Calculations on the (021) surface plane of Co₂(SeO₃)F₂ (No. 62) with r2SCAN+U yield a surface energy per unit area of 0.65 J/m^2. With DFT-r2SCAN, we obtain for the (103) surface of PbMg2O4 (P4122) (remark: may be polar) a surface energy per unit area of 1.45 J/m^2. Calculations on the (110) surface plane of RaLaTi₂O₆ (No. 221) with r2SCAN+rVV10 yield a surface energy per unit area of 1.65 J/m^2. Calculations on the (201) surface plane of Zn₂GaO₂(BO₃) (No. 55) with DFT-r2SCAN yield a surface energy per unit area of 0.91 J/m^2. With r2SCAN+rVV10, we obtain for the (121) surface plane of LaYCdSe₄ (No. 74) a surface energy per unit area of 0.64 J/m^2. With r2SCAN+rVV10, we obtain for the (0001) surface plane of Sr₂RuSi (No. 160) a surface energy per unit area of 0.47 J/m^2. With DFT-r2SCAN, we obtain for the (011) surface of Y3Cu2Al9 (Immm) a surface energy per unit area of 1.37 J/m^2. Calculations on the (10-11) surface plane of ThNi₂Ir₃ (No. 191) (NM calculation) with DFT-r2SCAN yield a surface energy per unit area of 2.42 J/m^2. With DFT-r2SCAN, we obtain for the (001) surface plane of tetragonal WB a surface energy per unit area of 2.72 J/m^2. With r2SCAN+rVV10, we obtain for the (11-1) surface plane of Ag₂CdSnSe₂S₂ (No. 6) a surface energy per unit area of 0.39 J/m^2. Calculations on the (110) surface plane of MnCo₄Ge₆ (No. 121) with DFT-r2SCAN yield a surface energy per unit area of 1.32 J/m^2. With r2SCAN+rVV10, we obtain for the (211) surface plane of BaWS₄ (No. 62) a surface energy per unit area of 0.31 J/m^2. With DFT-r2SCAN, we obtain for the (021) surface plane of CaSi₄O₉ (No. 5) (remark: perhaps lowered by a distortion) a surface energy per unit area of 1.68 J/m^2. Calculations on the (100) surface plane of Ga₂Te₂S (No. 9) with r2SCAN+rVV10 (remark: may be polar) yield a surface energy per unit area of 0.52 J/m^2. With DFT-r2SCAN, we obtain for the (001) surface of Ca2Al6O11 (P42/mnm) a surface energy per unit area of 2.06 J/m^2. With r2SCAN+D4, we obtain for the (20-25) surface plane of Sb₇P (No. 160) a surface energy per unit area of 0.36 J/m^2. With DFT-r2SCAN, we obtain for the (10-17) surface plane of Mg₂TiGeO₆ (No. 146) a surface energy per unit area of 1.27 J/m^2. With DFT-r2SCAN, we obtain for the (010) surface plane of Pd₁₁Au₂Hg₂InSb₂ (No. 65) a surface energy per unit area of 0.59 J/m^2. With DFT-r2SCAN, we obtain for the (101) surface plane of Mg₈Ni₇RuRh₈In₈ (No. 119) (NM calculation) a surface energy per unit area of 1.67 J/m^2. Calculations on the (116) surface plane of V₇Mn₆Fe₂ (No. 139) with DFT-r2SCAN yield a surface energy per unit area of 2.56 J/m^2. With DFT-r2SCAN, we obtain for the (4-1-32) surface plane of MnW₆O₁₂ (No. 148) a surface energy per unit area of 0.97 J/m^2. Calculations on the (2-1-11) surface of Ga38As33 (P31m) with r2SCAN+rVV10 yield a surface energy per unit area of 0.94 J/m^2. With r2SCAN+rVV10, we obtain for the (11-20) surface plane of D019 Mg₀.₂₅Cd₀.₇₅ a surface energy per unit area of 0.81 J/m^2. With DFT-r2SCAN, we obtain for the (10-10) surface of Zr2Ga (P63/mmc) a surface energy per unit area of 1.86 J/m^2. Calculations on the (10-14) surface plane of NaInSe₂ (No. 166) with DFT-r2SCAN yield a surface energy per unit area of 0.27 J/m^2. With r2SCAN+rVV10, we obtain for the (110) surface plane of VTc₂Ge (No. 225) a surface energy per unit area of 2.78 J/m^2. With DFT-PBEsol, we obtain for the (11-20) surface plane of La₆IrGa₂ (No. 189) a surface energy per unit area of 0.92 J/m^2. Calculations on the (10-11) surface plane of MoTeSe (No. 187) with r2SCAN+rVV10 (remark: may be polar) yield a surface energy per unit area of 1.00 J/m^2. With r2SCAN+rVV10, we obtain for the (01-18) surface of Na2ScInS4 (R-3m) a surface energy per unit area of 0.53 J/m^2. Calculations on the (112) surface plane of CaPd₆Ag (No. 123) with DFT-r2SCAN yield a surface energy per unit area of 1.37 J/m^2. Calculations on the (100) surface plane of BiCu₃Al₄O₁₂ (No. 204) with DFT-r2SCAN (remark: may be polar) yield a surface energy per unit area of 1.24 J/m^2. With DFT-r2SCAN, we obtain for the (001) surface plane of Hf₂₆N₃₅ (No. 12) a surface energy per unit area of 1.38 J/m^2.